InP(110) with an AgInSe₂(110) overlayer
functional: r2SCAN+rVV10
remark: not checked against measurements
hole barrier from AgInSe₂ into InP: 0.07 eV
electron barrier from InP into AgInSe₂: -0.64 eV

MgSiAs₂(101) with a CdSiAs₂(101) overlayer, lattice match 2
functional: HSE06
remark: not checked against measurements
hole barrier from CdSiAs₂ into MgSiAs₂: 0.38 eV
electron barrier from MgSiAs₂ into CdSiAs₂: 0.09 eV

AlP(100) with a cubic ZnS(100) overlayer, lattice match 2
functional: r2SCAN+rVV10 with dielectric-dependent hybrid r2SCAN band edges
hole barrier from ZnS into AlP: -0.39 eV

I4/mmm K2MgH4(001) on F-43m ScNiSb(100)
functional: r2SCAN+rVV10 with HSE06 band edges
hole barrier from K₂MgH₄ into ScNiSb: -3.17 eV
electron barrier from ScNiSb into K₂MgH₄: 1.07 eV